Formula & Symmetry & System & Theory & Surface energy σ [J/m²] \\
\hline
trigonal Au₂PdTe₆ & P-31m, trigonal & (10-11) slab & optB86b-vdW & 0.54 \\